Crystal	Symmetry	Method	Result
rhombohedral K₂Ge(OH)₆	R3̄	r2SCAN	mean Bader charge (K) 0.86 e; mean Bader charge (Ge) 2.55 e; mean Bader charge (O) -1.29 e; mean Bader charge (H) 0.58 e
monoclinic RbLuGeS₃	P2₁/m	r2SCAN+rVV10	electron density of states mass 1.9 m_e; effective density of conduction states at 300 K 6.6e+19 per cm³; distance to the next conduction band 0.80 eV; hole mass 0.99 m_e; hole density of states mass 3.8 m_e; effective density of valence states at 300 K 1.9e+20 per cm³
monoclinic Ag₂Au₄In₃	C2/m	r2SCAN	mean Bader basin volume (Ag) 19.1 Å³; mean Bader basin volume (Au) 22.2 Å³; mean Bader basin volume (In) 17.7 Å³
cubic PtInBi	F4̄3m	r2SCAN	colour CIELAB (L*) 82; colour CIELAB (a*) -4; colour CIELAB (b*) 3; colour CIELAB (C*) 5